Relaxed structures from a DFT study of interstitial N in In2O3 (Ia-3)

They can include metastable forms and reference structures, such as a clean host or a free molecule. Learned potentials proposed many of the starting structures, and made any amorphous part.

A periodic cell (In64NO96, charge +3), relaxed in HSE06:
161
Lattice="0 -10.157 -10.157 0 -10.157 10.157 -10.157 0 10.157" pbc="T T T"
In -2.233 -10.123 -7.565
O -0.973 -11.583 -6.429
O -1.41 -8.821 -6.035
In 0 -15.22 -5.071
In -2.538 -12.363 -5.063
In -5.058 -10.154 -5.094
In 0 -10.173 -5.072
O -1.416 -13.893 -4.099
O -3.65 -8.82 -4.112
O -4.129 -11.578 -3.728
O -0.992 -6.519 -3.741
O -1.353 -11.132 -3.648
In 0 -12.696 -2.867
In -2.284 -5.19 -2.595
In -2.196 -15.229 -2.54
In -2.887 -10.157 -2.542
In -0.016 -17.768 -2.211
In -5.085 -12.711 -2.203
O -3.734 -14.259 -1.42
O -6.611 -11.19 -1.369
O -1.356 -9.144 -1.422
O -4.123 -8.737 -1.351
O -0.484 -3.453 -1.378
O -0.973 -13.818 -1.333
O -1.419 -16.589 -0.984
O -3.727 -11.495 -0.97
O -1.421 -6.336 -0.986
In -0.004 -15.241 -0.001
In -2.55 -13.034 0.002
In -5.089 -10.129 -0.006
In -2.547 -7.963 -0.004
In -5.068 -5.106 -0.006
In -0.014 -20.127 0.164
In -7.417 -12.465 0.206
In -2.74 -2.77 0.205
O -3.653 -16.572 0.974
O -1.434 -11.49 0.968
O -6.517 -8.822 0.959
O -3.639 -6.413 0.959
O -1.452 -1.278 1.008
O -4.118 -13.809 1.348
O -8.788 -11.161 1.312
O -0.977 -8.718 1.331
O -1.369 -4.074 1.312
O -1.029 -18.809 1.394
O -1.34 -14.26 1.425
O -5.982 -11.541 1.4
O -3.746 -9.173 1.414
O -6.411 -6.063 1.414
O -4.175 -3.694 1.4
In 0 -12.696 2.191
In -5.078 -7.618 2.198
In 0 -2.539 2.197
In -2.881 -15.23 2.531
In -2.203 -10.152 2.519
In -7.264 -10.142 2.556
In -2.893 -5.093 2.556
In -5.052 -12.7 2.92
In -10.144 -7.606 2.903
In -0.013 -7.629 2.904
In -5.105 -2.535 2.92
O -8.826 -9.212 3.628
O -1.331 -6.023 3.628
O -4.11 -16.65 3.729
O -1.351 -16.219 3.655
O -6.418 -14.249 3.669
O -9.184 -13.809 3.728
O -3.738 -11.105 3.656
O -6.053 -8.729 3.734
O -4.104 -6.506 3.734
O -6.419 -4.13 3.656
O -3.739 -0.986 3.668
O -0.956 -11.584 3.759
O -3.652 -13.897 4.114
O -6.498 -11.497 4.113
O -1.439 -8.797 4.089
O -8.718 -6.438 4.089
O -3.659 -3.739 4.113
In -2.562 -17.459 5.044
In -2.598 -12.325 5.046
In -0.005 -10.079 5.037
In -10.152 -5.156 5.037
In -7.559 -2.911 5.046
In -5.098 -15.238 5.063
In -7.619 -13.029 5.094
In -5.083 -10.141 5.086
In -7.611 -7.975 5.079
In -2.546 -7.261 5.08
In -5.074 -5.094 5.086
O -6.507 -16.573 6.045
O -1.508 -13.951 6.073
O -8.741 -11.499 6.058
O -3.647 -8.812 6.052
O -6.51 -6.424 6.051
O -6.028 -13.814 6.429
O -4.091 -11.561 6.436
O -1.344 -11.095 6.433
O -9.182 -8.731 6.404
O -0.975 -6.504 6.404
O -8.813 -4.14 6.434
O -6.066 -3.674 6.436
O -6.375 -19.317 6.475
O -3.782 -16.232 6.475
O -8.804 -14.26 6.509
O -6.419 -9.188 6.503
O -3.738 -6.048 6.502
In 0 -12.696 6.736
In -5.078 -17.775 7.264
In -5.078 -7.618 7.266
In -7.27 -15.235 7.615
In -7.961 -10.163 7.617
In -2.881 -10.134 7.621
In -7.276 -5.101 7.621
In -10.141 -7.624 7.946
In -5.072 -12.681 7.954
O -8.801 -16.248 8.734
O -6.423 -11.133 8.736
O -6.034 -16.655 8.806
O -3.546 -14.202 8.789
O -9.183 -11.574 8.824
O -1.322 -9.209 8.766
O -4.106 -8.731 8.809
O -6.051 -6.504 8.809
O -8.835 -6.026 8.766
O -9.672 -1.625 8.778
O -8.736 -19.056 9.171
O -6.43 -13.897 9.187
O -3.675 -11.477 9.197
O -8.738 -8.803 9.173
O -6.482 -3.758 9.197
N -10.156 -2.539 9.47
In -2.574 -7.94 10.145
In -7.583 -7.296 10.145
In -7.61 -17.43 10.153
In -7.607 -12.358 10.159
In -10.153 -10.151 10.156
In -5.105 -10.135 10.155
In -5.052 -5.101 10.155
In -10.143 -5.265 10.321
O -8.723 -13.903 11.125
O -6.504 -8.82 11.132
O -8.704 -3.8 11.166
O -9.18 -16.675 11.488
O -6.038 -11.584 11.504
O -8.816 -11.132 11.581
O -3.746 -9.18 11.579
O -9.128 -6.583 11.551
O -6.411 -6.055 11.579
In -5.078 -7.618 12.354
In -7.954 -15.24 12.676
In -7.276 -10.162 12.688
In -7.923 -5.113 12.749
O -8.805 -9.173 13.813
O -9.201 -13.808 13.917
O -6.047 -8.742 13.886
O -6.505 -11.495 14.271
O -8.747 -6.414 14.279
In -7.595 -7.933 15.2
O -8.649 -11.441 16.229
O -9.164 -8.717 16.573
In -7.873 -10.045 17.718

A periodic cell (In64NO96, charge +4, net moment 1 μB), relaxed in HSE06:
161
Lattice="0 -10.157 -10.157 0 -10.157 10.157 -10.157 0 10.157" pbc="T T T"
In -2.189 -10.151 -7.628
In -0.029 -7.635 -7.236
O -0.953 -11.58 -6.396
O -1.444 -8.801 -6.059
In -2.583 -12.321 -5.101
In -0.007 -10.096 -5.108
O -1.496 -13.934 -4.069
O -3.656 -8.809 -4.092
O -4.094 -11.567 -3.721
O -1.342 -11.093 -3.699
O -0.992 -6.511 -3.746
In -0.024 -12.68 -3.287
In -2.298 -15.328 -2.634
In -2.895 -10.139 -2.53
In -2.199 -5.081 -2.536
In 0 -17.814 -2.242
In -5.079 -12.686 -2.2
In -0.026 -7.623 -2.208
O -3.589 -14.231 -1.392
O -6.423 -11.138 -1.42
O -1.328 -9.22 -1.394
O -0.966 -3.671 -1.351
O -0.755 -13.52 -1.264
O -4.119 -8.722 -1.341
O -1.524 -16.553 -1.048
O -3.677 -11.48 -0.957
O -1.417 -6.438 -0.977
In -7.61 -12.368 -0.001
In -10.147 -10.158 -0.006
In -5.11 -10.14 -0.004
In -2.568 -7.946 -0.012
In -5.048 -5.08 0.005
In -2.532 -2.87 0
In -0.181 -15.58 0.144
In -2.701 -12.962 0.135
In -0.025 -10.041 0.123
O -3.636 -16.568 0.972
O -1.423 -11.478 1.001
O -6.508 -8.801 0.973
O -3.665 -6.417 0.968
O -1.427 -1.319 0.975
O -0.952 -18.833 1.318
O -6.047 -11.58 1.347
O -4.107 -3.646 1.349
O -1.343 -14.26 1.362
O -4.148 -13.84 1.384
O -8.817 -11.134 1.418
O -3.743 -9.184 1.413
O -1.008 -8.702 1.38
O -6.429 -6.039 1.425
O -1.337 -4.097 1.415
In -5.066 -7.627 2.19
In -0.102 -12.651 2.274
In -7.28 -10.166 2.528
In -2.872 -5.073 2.527
In -2.921 -15.246 2.576
In -2.245 -10.112 2.588
In -7.84 -5.263 2.742
In -5.112 -12.697 2.909
In -5.024 -2.531 2.913
O -1.342 -16.184 3.637
O -1.346 -6.061 3.647
O -6.427 -14.281 3.674
O -3.745 -11.144 3.655
O -8.811 -9.174 3.655
O -6.05 -8.74 3.718
O -4.11 -6.491 3.717
O -6.396 -4.095 3.682
O -3.727 -0.943 3.663
O -4.119 -16.659 3.752
O -9.197 -13.81 3.769
O -1.006 -11.571 3.773
O -3.679 -13.894 4.126
O -6.516 -11.495 4.122
O -1.409 -8.821 4.111
O -3.638 -3.736 4.116
O -8.773 -6.458 4.185
In -2.559 -7.305 5.03
In -5.076 -20.295 5.093
In -2.565 -17.425 5.091
In -5.098 -15.247 5.107
In -0.031 -15.236 5.081
In -7.582 -13.058 5.068
In -2.566 -12.364 5.11
In -5.058 -10.156 5.051
In -0.004 -10.158 5.095
In -7.587 -7.969 5.066
In -5.071 -5.076 5.074
In -7.589 -2.865 5.084
O -1.41 -13.895 6.037
O -3.648 -8.824 6.037
O -6.504 -6.415 6.027
O -6.536 -16.572 6.078
O -8.674 -11.447 6.106
O -4.126 -11.577 6.421
O -9.172 -8.718 6.42
O -0.991 -6.519 6.402
O -8.802 -4.111 6.423
O -6.031 -3.66 6.429
O -6.422 -19.343 6.504
O -3.753 -16.2 6.515
O -8.846 -14.279 6.485
O -6.092 -13.827 6.473
O -1.348 -11.136 6.511
O -6.372 -9.159 6.463
O -3.781 -6.088 6.457
In -5.095 -17.764 7.28
In -5.076 -7.618 7.257
In -7.876 -10.043 7.544
In -2.878 -10.156 7.607
In -7.275 -5.09 7.597
In -7.317 -15.241 7.653
In -5.054 -12.711 7.947
O -3.734 -14.254 8.738
O -6.492 -11.103 8.72
O -1.349 -9.163 8.738
O -8.803 -6.105 8.717
O -6.077 -16.623 8.822
O -8.895 -16.217 8.791
O -4.108 -8.729 8.796
O -6.04 -6.511 8.8
O -9.179 -1.426 8.807
O -9.395 -11.933 8.892
O -8.739 -18.965 9.174
O -3.694 -11.492 9.184
O -8.734 -8.948 9.183
O -6.451 -3.751 9.177
O -6.501 -13.875 9.268
N -9.959 -12.918 9.549
In -7.598 -17.447 10.136
In -5.073 -5.108 10.147
O -9.15 -13.673 10.246
In -7.347 -12.264 10.238
In -5.038 -10.099 10.152
In -2.569 -7.986 10.155
In -7.611 -7.283 10.15
In -10.154 -5.088 10.154
O -6.515 -8.827 11.119
O -8.725 -3.75 11.131
O -8.771 -11.266 11.513
O -9.177 -6.524 11.479
O -9.127 -16.608 11.596
O -5.946 -11.506 11.553
O -3.731 -9.163 11.589
O -6.412 -6.061 11.571
In -5.085 -7.607 12.365
In -10.151 -2.54 12.355
In -7.255 -10.141 12.727
In -7.953 -5.085 12.683
In -10.141 -7.612 13.045
O -9.121 -13.87 13.665
O -8.828 -9.222 13.779
O -6.052 -8.728 13.899
O -8.723 -6.44 14.246
O -6.479 -11.504 14.259
In -7.61 -7.967 15.237
In -10.153 -5.14 15.2
O -8.741 -11.514 16.187
O -9.176 -8.747 16.557
In -10.155 -12.699 17.431
In -7.955 -10.174 17.77

A periodic cell (In64NO96, charge +3), relaxed in HSE06:
161
Lattice="0 -10.157 -10.157 0 -10.157 10.157 -10.157 0 10.157" pbc="T T T"
In -2.187 -10.157 -7.627
In -0.025 -7.637 -7.25
O -0.954 -11.585 -6.407
O -1.435 -8.81 -6.058
In -2.559 -12.334 -5.088
In -5.073 -10.146 -5.073
In -0.005 -10.125 -5.095
O -3.655 -8.814 -4.099
O -1.469 -13.927 -4.038
O -0.98 -6.511 -3.751
O -4.096 -11.573 -3.73
O -1.338 -11.114 -3.689
In -0.008 -12.697 -3.127
In -2.29 -15.319 -2.621
In -2.892 -10.147 -2.536
In -2.185 -5.087 -2.544
In -5.078 -12.69 -2.204
In -0.024 -7.628 -2.203
O -3.615 -14.238 -1.4
O -6.422 -11.138 -1.42
O -1.34 -9.213 -1.399
O -0.951 -3.672 -1.355
O -4.117 -8.725 -1.343
O -0.791 -13.478 -1.192
O -1.501 -16.542 -1.04
O -3.682 -11.484 -0.97
O -1.414 -6.436 -0.979
In -7.607 -12.365 -0.003
In -5.102 -10.141 -0.003
In -2.565 -7.946 -0.009
In -5.035 -5.082 -0.004
In -2.522 -2.876 -0.007
In -0.122 -15.5 0.077
In -2.663 -12.959 0.112
In -0.053 -10.079 0.112
O -3.639 -16.574 0.966
O -6.514 -8.804 0.973
O -3.659 -6.411 0.97
O -1.422 -1.326 0.969
O -1.548 -11.404 1.075
O -0.954 -18.85 1.32
O -6.045 -11.578 1.349
O -4.094 -3.646 1.35
O -1.333 -14.264 1.38
O -4.137 -13.835 1.37
O -8.815 -11.136 1.416
O -3.762 -9.16 1.421
O -1.003 -8.683 1.371
O -6.431 -6.035 1.415
O -1.33 -4.102 1.411
In -0.129 -12.629 2.221
In -5.079 -7.617 2.191
In -7.281 -10.165 2.531
In -2.868 -5.071 2.529
In -2.909 -15.242 2.561
In -2.269 -10.09 2.605
In -7.864 -5.242 2.705
In -5.106 -12.699 2.905
In -5.027 -2.532 2.902
O -1.343 -16.196 3.637
O -4.114 -16.66 3.742
O -6.426 -14.276 3.669
O -3.76 -11.137 3.672
O -8.816 -9.183 3.659
O -6.057 -8.737 3.723
O -4.111 -6.49 3.719
O -1.344 -6.052 3.654
O -6.399 -4.102 3.669
O -3.723 -0.955 3.66
O -9.194 -13.814 3.759
O -0.998 -11.58 3.787
O -3.671 -13.894 4.118
O -6.526 -11.497 4.123
O -1.411 -8.813 4.115
O -3.634 -3.737 4.12
O -8.768 -6.455 4.163
In -2.558 -7.297 5.039
In -2.557 -17.43 5.084
In -5.092 -15.247 5.097
In -0.03 -15.232 5.06
In -7.597 -13.056 5.077
In -2.56 -12.36 5.104
In -5.073 -10.159 5.063
In -0.001 -10.166 5.086
In -7.598 -7.97 5.068
In -5.074 -5.075 5.072
In -7.599 -2.871 5.061
O -1.408 -13.896 6.032
O -3.654 -8.822 6.039
O -6.506 -6.418 6.026
O -6.523 -16.578 6.069
O -8.692 -11.465 6.133
O -4.121 -11.577 6.425
O -9.177 -8.723 6.42
O -0.994 -6.522 6.403
O -8.803 -4.116 6.41
O -6.039 -3.659 6.421
O -6.42 -19.349 6.497
O -3.744 -16.204 6.506
O -8.831 -14.283 6.481
O -6.078 -13.827 6.457
O -1.345 -11.134 6.517
O -6.385 -9.162 6.473
O -3.779 -6.083 6.463
In -5.089 -17.769 7.274
In -5.079 -7.62 7.26
In -2.88 -10.156 7.609
In -7.895 -10.054 7.562
In -7.276 -5.088 7.593
In -7.304 -15.237 7.651
In -10.155 -17.82 7.911
In -5.046 -12.718 7.947
O -8.864 -16.265 8.745
O -3.706 -14.259 8.732
O -6.494 -11.109 8.719
O -1.35 -9.161 8.737
O -8.802 -6.097 8.713
O -6.062 -16.634 8.819
O -4.11 -8.733 8.8
O -6.043 -6.509 8.799
O -9.177 -1.433 8.803
O -9.449 -11.86 8.963
O -8.737 -18.986 9.174
O -6.44 -13.879 9.239
O -3.688 -11.496 9.185
O -8.746 -8.929 9.189
O -6.46 -3.751 9.172
N -10.046 -12.815 9.781
In -7.599 -17.454 10.125
O -9.047 -13.724 10.116
In -7.613 -7.287 10.148
In -5.071 -5.101 10.145
In -10.147 -0.007 10.147
In -7.403 -12.296 10.2
In -5.049 -10.118 10.152
In -2.56 -7.979 10.154
In -10.147 -5.088 10.151
O -6.512 -8.831 11.117
O -8.72 -3.748 11.128
O -5.979 -11.537 11.528
O -8.786 -11.249 11.545
O -9.171 -6.516 11.481
O -9.139 -16.605 11.564
O -3.73 -9.173 11.584
O -6.41 -6.063 11.568
In -5.083 -7.613 12.359
In -10.147 -2.544 12.351
In -7.267 -10.154 12.714
In -7.95 -5.084 12.685
In -10.142 -7.608 13.043
O -9.134 -13.856 13.648
O -8.825 -9.212 13.784
O -6.051 -8.737 13.89
O -6.478 -11.508 14.251
O -8.726 -6.436 14.251
In -7.608 -7.969 15.232
In -10.151 -5.123 15.214
O -8.735 -11.519 16.184
O -9.175 -8.756 16.553
In -10.151 -12.701 17.423
In -7.952 -10.179 17.766

A periodic cell (In64NO96, charge +4, net moment 1 μB), relaxed in HSE06:
161
Lattice="0 -10.157 -10.157 0 -10.157 10.157 -10.157 0 10.157" pbc="T T T"
In -2.241 -10.117 -7.578
O -0.969 -11.585 -6.433
O -1.416 -8.816 -6.049
In -2.549 -12.354 -5.079
In -0.004 -10.154 -5.093
O -1.434 -13.909 -4.074
O -3.647 -8.82 -4.113
O -4.121 -11.576 -3.728
O -1.349 -11.125 -3.678
O -0.995 -6.526 -3.743
In -0.003 -12.7 -2.989
In -2.221 -15.26 -2.578
In -2.284 -5.193 -2.593
In -2.886 -10.156 -2.547
In -0.006 -17.751 -2.217
In -5.074 -12.706 -2.205
O -3.651 -14.241 -1.41
O -6.615 -11.196 -1.369
O -1.351 -9.164 -1.416
O -4.119 -8.737 -1.353
O -0.433 -3.479 -1.376
O -0.843 -13.64 -1.256
O -1.416 -16.508 -0.999
O -3.73 -11.49 -0.968
O -1.416 -6.347 -0.991
N 0.001 -2.539 -0.685
In -5.038 -15.262 -0.002
In -2.567 -12.994 0.05
In -5.094 -10.125 -0.007
In -0.024 -10.148 0.042
In -2.553 -7.962 -0.006
In -5.062 -5.111 -0.007
In -0.017 -20.118 0.158
In -7.409 -12.473 0.203
In -2.75 -2.762 0.203
O -3.642 -16.566 0.97
O -1.445 -11.475 1.011
O -6.52 -8.824 0.955
O -3.636 -6.411 0.955
O -1.464 -1.269 0.997
O -8.792 -11.164 1.302
O -0.986 -8.706 1.336
O -1.366 -4.072 1.303
O -1.036 -18.796 1.381
O -1.34 -14.252 1.419
O -4.121 -13.809 1.351
O -5.981 -11.544 1.401
O -3.749 -9.171 1.416
O -6.408 -6.065 1.416
O -4.177 -3.692 1.401
In 0 -12.696 2.22
In -5.078 -7.617 2.193
In 0 -2.539 2.184
In -2.878 -15.228 2.537
In -7.268 -10.144 2.546
In -2.216 -10.14 2.542
In -2.889 -5.091 2.546
In -5.056 -12.701 2.924
In -10.152 -7.602 2.899
In -0.006 -7.632 2.901
In -5.1 -2.535 2.925
O -8.827 -9.209 3.621
O -1.329 -6.025 3.621
O -4.108 -16.649 3.725
O -1.348 -16.212 3.656
O -6.416 -14.254 3.663
O -9.187 -13.805 3.724
O -3.742 -11.11 3.662
O -6.053 -8.731 3.726
O -4.103 -6.503 3.727
O -6.415 -4.125 3.662
O -3.741 -0.98 3.663
O -0.959 -11.585 3.78
O -3.654 -13.896 4.117
O -6.508 -11.494 4.115
O -1.435 -8.797 4.09
O -8.722 -6.437 4.089
O -3.649 -3.739 4.113
In -2.564 -17.456 5.042
In -0.006 -10.079 5.049
In -10.152 -5.156 5.048
In -5.059 -20.307 5.062
In -5.098 -15.242 5.061
In -7.608 -13.036 5.08
In -2.602 -12.328 5.059
In -5.077 -10.14 5.073
In -7.603 -7.963 5.058
In -2.552 -7.269 5.061
In -5.077 -5.093 5.075
In -7.555 -2.907 5.059
O -6.51 -16.572 6.044
O -3.645 -8.811 6.046
O -6.509 -6.423 6.045
O -1.507 -13.953 6.082
O -8.724 -11.484 6.093
O -6.037 -13.816 6.429
O -4.106 -11.557 6.442
O -1.352 -11.094 6.448
O -9.174 -8.726 6.392
O -0.98 -6.506 6.393
O -8.806 -4.143 6.449
O -6.053 -3.677 6.442
O -6.373 -19.318 6.476
O -3.784 -16.232 6.476
O -8.807 -14.267 6.478
O -6.403 -9.177 6.487
O -3.749 -6.054 6.489
In 0 -12.696 6.739
In -5.078 -17.775 7.263
In -5.076 -7.615 7.258
In -7.27 -15.237 7.61
In -7.929 -10.124 7.571
In -2.887 -10.128 7.621
In -7.271 -5.108 7.621
In -10.152 -7.642 7.939
In -5.083 -12.686 7.952
O -8.805 -16.229 8.739
O -6.516 -11.153 8.748
O -6.038 -16.655 8.804
O -3.542 -14.195 8.788
O -1.335 -9.161 8.763
O -4.118 -8.73 8.806
O -6.041 -6.505 8.806
O -8.823 -6.079 8.763
O -9.723 -1.601 8.78
O -9.322 -11.767 8.912
O -8.741 -19.045 9.166
O -6.426 -13.902 9.19
O -3.717 -11.472 9.196
O -8.741 -8.891 9.156
O -6.445 -3.763 9.196
In -2.576 -7.923 10.136
In -7.581 -7.313 10.136
In -7.605 -17.43 10.152
In -10.135 -15.24 10.191
In -7.583 -12.402 10.216
In -5.12 -10.128 10.155
In -10.14 -5.275 10.316
O -6.516 -8.826 11.127
O -8.711 -13.917 11.17
O -8.694 -3.811 11.155
O -9.172 -16.684 11.491
O -6.032 -11.581 11.51
O -9.121 -6.598 11.537
O -8.815 -11.14 11.575
O -3.754 -9.172 11.57
O -6.403 -6.063 11.57
In -5.078 -7.617 12.354
In -7.941 -15.253 12.698
In -7.279 -10.163 12.695
In -7.915 -5.118 12.736
O -8.809 -9.18 13.814
O -9.199 -13.806 13.938
O -6.048 -8.742 13.882
O -6.503 -11.496 14.274
O -8.74 -6.418 14.264
In -7.593 -7.935 15.199
In -10.153 -5.081 15.219
O -8.65 -11.439 16.238
O -9.163 -8.71 16.572
In -7.873 -10.043 17.721

A periodic cell (In64NO96, charge +3), relaxed in HSE06:
161
Lattice="0 -10.157 -10.157 0 -10.157 10.157 -10.157 0 10.157" pbc="T T T"
In -2.205 -10.147 -7.639
In -0.014 -7.625 -7.249
O -0.959 -11.58 -6.394
O -1.441 -8.794 -6.068
In -2.599 -12.321 -5.113
In -0.003 -10.074 -5.119
O -1.508 -13.951 -4.093
O -3.646 -8.811 -4.103
O -0.977 -6.507 -3.753
O -4.091 -11.563 -3.722
O -1.334 -11.086 -3.714
In -0.001 -12.692 -3.424
In -2.297 -15.332 -2.599
In -2.886 -10.141 -2.533
In -2.195 -5.074 -2.54
In -5.086 -12.683 -2.204
In -0.021 -7.624 -2.212
O -3.604 -14.22 -1.382
O -0.888 -13.224 -1.379
O -6.431 -11.129 -1.422
O -1.316 -9.235 -1.383
O -4.104 -8.728 -1.349
O -0.967 -3.667 -1.332
O -1.415 -16.448 -0.982
O -3.689 -11.477 -0.961
O -1.42 -6.443 -0.987
N -0.001 -12.693 -0.69
In -7.616 -12.354 0.001
In -5.108 -10.135 -0.002
In -2.58 -7.939 -0.009
In -5.051 -5.092 -0.002
In -0.005 -5.09 0.001
In -2.543 -2.873 0.001
In -2.736 -12.934 0.179
In -0.027 -9.968 0.187
O -3.642 -16.565 0.958
O -1.454 -11.428 1.011
O -6.504 -8.817 0.973
O -3.655 -6.41 0.973
O -1.43 -1.326 0.971
O -0.98 -18.864 1.331
O -1.363 -14.229 1.312
O -6.044 -11.583 1.346
O -4.115 -3.644 1.346
O -4.169 -13.847 1.394
O -8.819 -11.125 1.424
O -3.749 -9.178 1.422
O -1.036 -8.64 1.399
O -6.41 -6.049 1.422
O -1.34 -4.102 1.425
In -0.001 -12.692 2.2
In -5.08 -7.614 2.196
In -0.001 -2.535 2.192
In -7.276 -10.159 2.531
In -2.883 -5.068 2.531
In -2.895 -15.245 2.553
In -2.238 -10.12 2.596
In -5.103 -12.69 2.914
In -5.056 -2.537 2.914
O -1.333 -16.175 3.627
O -4.106 -16.659 3.733
O -6.42 -14.283 3.654
O -0.974 -11.579 3.732
O -3.741 -11.141 3.667
O -8.806 -9.168 3.656
O -6.047 -8.738 3.727
O -4.111 -6.488 3.727
O -1.353 -6.058 3.656
O -6.418 -4.086 3.667
O -3.74 -0.944 3.654
O -9.201 -13.803 3.763
O -3.66 -13.892 4.112
O -6.504 -11.493 4.112
O -1.411 -8.818 4.124
O -8.748 -6.409 4.124
O -3.655 -3.734 4.113
In -7.56 -13.063 5.044
In -7.595 -7.929 5.043
In -2.564 -7.298 5.043
In -5.084 -20.295 5.085
In -2.55 -17.415 5.079
In -5.075 -15.246 5.085
In -0.003 -15.217 5.088
In -2.538 -12.36 5.095
In -5.058 -10.152 5.061
In 0.001 -10.167 5.088
In -5.101 -5.075 5.061
In -7.622 -2.867 5.094
O -3.65 -8.816 6.044
O -6.509 -6.411 6.044
O -6.513 -16.573 6.054
O -1.418 -13.89 6.061
O -8.651 -11.432 6.064
O -8.826 -14.298 6.443
O -6.068 -13.821 6.435
O -4.122 -11.573 6.426
O -9.16 -8.715 6.419
O -0.999 -6.512 6.419
O -6.037 -3.655 6.426
O -6.419 -19.339 6.503
O -3.74 -16.202 6.502
O -1.349 -11.126 6.513
O -6.375 -9.153 6.468
O -3.784 -6.074 6.468
O -8.81 -4.101 6.513
In -5.08 -17.77 7.266
In -0.001 -12.692 7.293
In -5.079 -7.614 7.263
In -7.273 -15.243 7.624
In -7.862 -10.051 7.558
In -2.88 -10.146 7.615
In -7.278 -5.081 7.615
In -10.138 -17.76 7.945
In -5.073 -12.701 7.953
O -3.728 -14.255 8.735
O -1.353 -9.117 8.735
O -8.806 -6.11 8.734
O -6.056 -16.656 8.808
O -8.843 -16.148 8.774
O -9.27 -12.16 8.778
O -6.555 -11.163 8.775
O -4.115 -8.725 8.805
O -6.044 -6.502 8.804
O -9.192 -1.403 8.825
O -8.739 -18.941 9.17
O -6.47 -13.906 9.196
O -3.703 -11.487 9.185
O -8.744 -8.936 9.175
O -6.456 -3.74 9.185
In -7.579 -17.445 10.148
In -5.081 -10.126 10.146
In -5.078 -5.101 10.146
In -10.154 -20.294 10.158
In -2.547 -7.948 10.153
In -7.613 -7.279 10.153
In -10.132 -15.415 10.345
In -7.423 -12.45 10.336
O -6.517 -8.819 11.115
O -8.73 -3.744 11.128
O -8.705 -13.956 11.169
O -8.796 -11.155 11.469
O -9.179 -6.521 11.487
O -9.123 -16.744 11.556
O -5.99 -11.537 11.551
O -3.745 -9.167 11.57
O -6.414 -6.06 11.569
In -5.08 -7.614 12.353
In -7.264 -10.139 12.71
In -7.954 -5.08 12.675
In -7.921 -15.264 12.753
In -10.145 -7.602 13.065
O -8.826 -9.208 13.784
O -9.185 -13.804 13.889
O -6.053 -8.725 13.89
O -8.718 -6.432 14.246
O -6.499 -11.492 14.269
In -7.609 -7.968 15.236
In -10.156 -5.153 15.195
O -8.741 -11.494 16.217
O -9.182 -8.72 16.561
In -7.964 -10.153 17.774
